Computed values

With r2SCAN with a full core hole, we obtain for an O atom (of a hydroxyl; neighbours Ga at 1.81 Å (which has 4 O), Zn at 1.98 Å (4 O); H at 0.966 Å; 0.97 Å from the defect) at interstitial H (charge +1; as a hydroxyl; nearest metals Ga at 2.4 Å, Zn at 2.6 Å, Ga at 3.2 Å, In at 3.2 Å and Ga at 3.4 Å) in underdense amorphous InGaZnO4 of density 4.75 g/cm³ (1 eV smearing, energy calibration from the experimental ZnO peak position) (remark: not checked against measurements; a learned potential made the glass; includes a lasting rearrangement of the glass) a peak cross-section of the O K-edge absorption (1st of 2 peaks) of 1.50 Mb and a peak cross-section of the O K-edge absorption (2nd of 2 peaks) of 0.57 Mb.